compound  symmetry  theory  result
FeGa2Se4 (iron gallium selenide)  P-42m  r²SCAN  largest sphere-integrated spin magnetic moment 3.31 Bohr magnetons
Ba2SnVO6  I4/mmm  r²SCAN+U  largest sphere-integrated spin magnetic moment 0.80 Bohr magnetons
TiCdGdSbO7  Imma  r²SCAN  largest sphere-integrated spin magnetic moment 6.84 Bohr magnetons; mean spin-splitting energy over the uppermost 1 eV of the occupied bands 0.019 eV; mean spin splitting ⟨ΔE_s⟩ of the empty bands (lowest 1 eV) 0.006 eV; energy of the most stable non-altermagnetic spin configuration with respect to the most stable altermagnetic one 0.0 meV per magnetic atom
CuSn(BO3)2  P-1  r²SCAN+U  largest sphere-integrated spin magnetic moment 0.77 Bohr magnetons
RbMn(O2)Cl3  Pcca  r²SCAN+U+rVV10  largest sphere-integrated spin magnetic moment 3.54 Bohr magnetons; energy of the most stable non-altermagnetic spin configuration with respect to the most stable altermagnetic one -2.1 meV per magnetic atom
NbV4Ru5  P4/mmm  r²SCAN  largest sphere-integrated spin magnetic moment 0.62 Bohr magnetons
MnPd2Sn4  R-3m  r²SCAN  largest sphere-integrated spin magnetic moment 3.97 Bohr magnetons
IrAg2Cl2F4  P-1  r²SCAN  largest sphere-integrated spin magnetic moment 0.50 Bohr magnetons
BaNi3C4O12  R32  r²SCAN+U  largest sphere-integrated spin magnetic moment 1.73 Bohr magnetons
Gd4B4O11F2  C2/c  r²SCAN  largest sphere-integrated spin magnetic moment 6.89 Bohr magnetons; energy of the most stable non-altermagnetic spin configuration with respect to the most stable altermagnetic one -0.1 meV per magnetic atom
Sc6MgAl3 intermetallic  P21/m  r²SCAN  largest sphere-integrated spin magnetic moment 0.30 Bohr magnetons
ScTi3 intermetallic  Pmmn  r²SCAN  largest sphere-integrated spin magnetic moment 0.56 Bohr magnetons
SrRhOsO6 (strontium rhodium osmium oxide)  P312  r²SCAN  largest sphere-integrated spin magnetic moment 0.48 Bohr magnetons
Ca2AlRuO6 (calcium aluminum ruthenium oxide)  C2/m  r²SCAN  largest sphere-integrated spin magnetic moment 1.51 Bohr magnetons
MnInPaO6 (manganese indium protactinium oxide)  P312  r²SCAN+U  largest sphere-integrated spin magnetic moment 2.66 Bohr magnetons
Mg2CoIrP2 (magnesium cobalt iridium phosphide)  Ibam  r²SCAN  largest sphere-integrated spin magnetic moment 1.00 Bohr magnetons
lithium ozonide  Imm2  r²SCAN  largest sphere-integrated spin magnetic moment 0.27 Bohr magnetons
MgCrSe2 (magnesium chromium selenide)  P4/mmm  r²SCAN  largest sphere-integrated spin magnetic moment 3.68 Bohr magnetons
KNaFe2Cl8 (potassium sodium iron chloride)  C2/m  r²SCAN+U+rVV10  largest sphere-integrated spin magnetic moment 3.90 Bohr magnetons
Y2FeZnC (yttrium iron zinc carbide)  P4/mmm  r²SCAN  largest sphere-integrated spin magnetic moment 1.91 Bohr magnetons
FePd2Au3 intermetallic  P-1  r²SCAN  largest sphere-integrated spin magnetic moment 3.45 Bohr magnetons
Ti3Zn intermetallic  Pm-3n  r²SCAN  largest sphere-integrated spin magnetic moment 0.37 Bohr magnetons
Cr8Rh intermetallic  I4/mmm  r²SCAN  largest sphere-integrated spin magnetic moment 2.61 Bohr magnetons; energy of the most stable non-altermagnetic spin configuration with respect to the most stable altermagnetic one -408 meV per magnetic atom
Ce2CrN3 (cerium chromium nitride)  Immm  r²SCAN  largest sphere-integrated spin magnetic moment 2.08 Bohr magnetons
Cs2RbAgF6  Fm-3m  r²SCAN  largest sphere-integrated spin magnetic moment 0.96 Bohr magnetons
Ti6MnSb2 (titanium manganese antimonide)  P-62m  r²SCAN  largest sphere-integrated spin magnetic moment 2.28 Bohr magnetons
AgMg3Cl8 (silver magnesium chloride)  C2/m  r²SCAN+rVV10  largest sphere-integrated spin magnetic moment 0.38 Bohr magnetons
Ta2CrO5N  C2/m  r²SCAN+U  largest sphere-integrated spin magnetic moment 2.45 Bohr magnetons
copper(II) gallate  I41/amd  r²SCAN+U  largest sphere-integrated spin magnetic moment 0.74 Bohr magnetons
FrCmTe4  P4/nbm  r²SCAN+rVV10  largest sphere-integrated spin magnetic moment 6.90 Bohr magnetons
Pd2O3  C2/m  r²SCAN  largest sphere-integrated spin magnetic moment 0.38 Bohr magnetons
Zr3Fe5P4  Pm  r²SCAN  largest sphere-integrated spin magnetic moment 2.88 Bohr magnetons